## Pd2Sn (P63/mmc, no. 194)
r²SCAN results
calculated Eg (with SOC): 0.00 eV
experimental value: Pd2Sn (C37, Pnma): band gap 0 eV (a metal, no gap)

## GeIn2N4Zn (I-42m, no. 121)
r2SCAN shifted to the HSE06 gap results
calculated blueshift of the absorption onset from the bandgap: 0.02 eV
direct absorption onset at α = 10 μm⁻¹: 2.64 eV
optical absorption coefficient for vertical transitions at a wavelength of 589 nm: 6.9 per μm
ideal PCE at 0.5 μm absorber thickness (direct transitions only): 30.3 %

## AlSbTe3 (P21/m, no. 11)
r2SCAN+rVV10 results
hydrostatic pressure coefficient of the energy gap: -48.9 meV/GPa
calculated ∂Eg/∂(ln V): 0.95 eV
calculated volume deformation potential of the minimum direct band gap: -1.08 eV
inverse volume compressibility: 19.4 GPa

## Pd3RhV2 (Pmm2, no. 25)
r²SCAN results
magnetic moment per atom: 0.00 μ_B/atom

## Ca3Ga2Mg (P4/mmm, no. 123)
r²SCAN results
elastic shear modulus: 22.3 GPa
Young's modulus (Y): 55.0 GPa
Poisson's ratio ν: 0.24
ρ_calc: 2.97 g/cc
inverse volume compressibility: 34.6 GPa
Ranganathan–Ostoja-Starzewski anisotropy index: 2.2

## BiS2SeY4 (P2/m, no. 10)
r²SCAN results
Re εr at 633 nm wavelength: 0.35
dielectric loss factor ε″ at 633 nm wavelength: 8.1

## Ba2OS (Pmn21, no. 31)
r2SCAN+rVV10 results
average net Bader charge per Ba atom: 1.45 e
average net Bader charge per O atom: -1.47 e
average net Bader charge per S atom: -1.44 e

## SrPdBi2 (Cmcm)
r2SCAN+rVV10 results
wavelength of the dip in R(λ): 480 nm
reflectance at the dip: 38 %